- tetragonal AgPtRhNb in I-4m2, no. 119: PBEsol (remark: without LO-TO splitting) highest optical phonon frequency at Γ 200 cm-1
- orthorhombic Rh2Re in Cmcm, no. 63, +2% biaxial strain in the (010) plane: HSE06 calculated energy band gap 0.00 eV
- rhombohedral AlGa4SbAs4 in R3m, no. 160: optB86b-vdW calculated energy band gap 0.00 eV
- hexagonal AgPdSr2P2 in P-6m2, no. 187: PET-OMat-S (machine-learned potential) frequency of the lowest Γ-point optical mode (negative values denote imaginary frequencies) 67.78 cm-1
- HfTe in I41md, +2.25% shear strain between [110] and [001]: r2SCAN frequency of the lowest Γ-point optical mode (negative values denote imaginary frequencies) 92.83 cm-1
- trigonal Ge3Ga3Sb3SeS2 in P31m, no. 157: PBEsol+D3(BJ) (remark: doubtful: it relaxed to a cell whose proportions differ from the given one's by over 8%) mean atomic volume 24.1 Å³/atom
- AlNbO4 in I-4m2: PBEsol (remark: without LO-TO splitting) highest optical phonon frequency at Γ 701 cm-1
- Ca2Zn2SeTe3 in Cm: r2SCAN+D4 mean electronic dielectric constant ε_∞ 6.633, n_avg (long-wavelength limit, mean over directions) 2.576
- monoclinic Zr3Hf5S4 in Cm, no. 8: r2SCAN mean atomic volume 19.7 Å³/atom
- tetragonal Hf4Sb3AsBi4 in I4mm, no. 107: PET-OMat-S (machine-learned potential) v_t (polycrystal) 1.631 km/s, Debye characteristic temperature from elastic data 184.5 K
- Li2MgZnH6 in R3, at 6 GPa: GW (G₀W₀@PBE) calculated lowest direct bandgap 4.734 eV
- tetragonal Al2CuAgSe4 in I-4, no. 82: LC-ωPBE mean atomic volume 22.5 Å³/atom
- In5As3S2O in Pmm2: PBEsol mean atomic volume 27.6 Å³/atom
- cubic BiIrTi6 in Pm-3, no. 200, +1% biaxial strain in the (001) plane: r2SCAN mean atomic volume 17.1 Å³/atom
- stannite CdAg2GeSe4: r2SCAN frequency of the lowest Γ-point optical mode (negative values denote imaginary frequencies) 26.19 cm-1, κ_L perpendicular to c at room temperature 0.600 W/m-K, κ_ph ∥ c at room temperature 0.458 W/m-K
- monoclinic TiCs2F4Cl2 in C2/m, no. 12, at 1 GPa: r2SCAN (remark: without LO-TO splitting) highest optical phonon frequency at Γ 590 cm-1
- tetragonal HgBeS2 in P-4m2, no. 115: PET-OMAD-S (machine-learned potential) direction-averaged lattice contribution to the thermal conductivity at room temperature 5.114 W/m-K, κ_L perpendicular to c at room temperature 6.457 W/m-K, κ_ph ∥ c at room temperature 2.429 W/m-K, mean κ_lat of the monoisotopic crystal at room temperature 5.154 W/m-K
- tetragonal TiSiC2 in P-4m2, no. 115: PET-OMAD-S (machine-learned potential) heat of formation -0.05 eV atom⁻¹
- orthorhombic silver thiophosphate in Pmn21, no. 31, -1% biaxial strain in the (100) plane: PBEsol (remark: doubtful) mean electronic dielectric constant ε_∞ 7.898, n_avg (long-wavelength limit, mean over directions) 2.810
- tetragonal IrKRb2Cl6 in I4/m, no. 87: PET-MAD-S 1.6 (machine-learned potential) (remark: doubtful: the cell is unstable against strain in DFT) elastic stiffness coefficient c44 0.63 GPa, polycrystalline Poisson's ratio ν (Hill average) 0.393
- rhombohedral cesium hexafluoroosmate(V) in R-3m, no. 166: HSE12s (remark: without LO-TO splitting) highest optical phonon frequency at Γ 715 cm-1
- monoclinic Zn4CdSe4Te in Cm, no. 8: PBEsol frequency of the lowest Γ-point optical mode (negative values denote imaginary frequencies) 44.96 cm-1
- orthorhombic Rb3KCl4F4 in Amm2, no. 38: PBEsol mean electronic dielectric constant ε_∞ 2.666, n_avg (long-wavelength limit, mean over directions) 1.633
- rhombohedral Ag5H4F in R-3m, no. 166: HISS calculated lowest direct bandgap 1.133 eV
- TaCo2B2 in I4/mmm, -2.25% biaxial strain in the (110) plane: HSE03 calculated energy band gap 0.00 eV
- tetragonal B2NP in P-4m2, no. 115, at 6 GPa: LAK calculated lowest direct bandgap 1.928 eV
- Ca3BiBrCl2 in P4/mmm: GAM electron effective mass 0.46 mₑ
- L12 AlPt3, -1.2% biaxial strain in the (001) plane: PET-OMAD-S (machine-learned potential) (remark: without LO-TO splitting) highest optical phonon frequency at Γ 225 cm-1
- Ba2AgPO6 in I4/m: HISS calculated lowest direct bandgap 1.989 eV
- tetragonal ZnFeMn2 in P4/mmm, no. 123: PBEsol density of states within about 0.2 eV of the Fermi energy 0.792 states/eV per atom, average electron speed at the Fermi level 2.568 10⁵ m/s, spin polarization around the Fermi energy 31.89 %, arithmetic mean of the Voigt and Reuss shear moduli 74.30 GPa, modulus of elasticity (Hill average) 196.8 GPa, elastic stiffness coefficient c11 317.6 GPa
- orthorhombic MgScTiCSn in Pmmm, no. 47, +2.25% uniaxial strain along [010], other dimensions held: HSE03 density of states within about 0.2 eV of the Fermi energy 0.454 states/eV per atom, strain-induced change in total energy 4.949 meV/atom, uniaxial stress (tension positive) 4.090 GPa
- rhombohedral ScSb3STe5 in R3m, no. 160: rVV10 heat of formation -0.41 eV atom⁻¹